First-principles data

| formula | symmetry | method | formation energy per atom [eV atom⁻¹] |
|---|---|---|---|
| Li2GaAlO4 | C2/m, monoclinic | SevenNet-0 (machine-learned potential) | -2.37 |